Calculated properties

[r2SCAN] WTi3Sc4N8 [Pmmn, No. 59]: shear elastic modulus = 196 GPa, Young's modulus (Y) = 474 GPa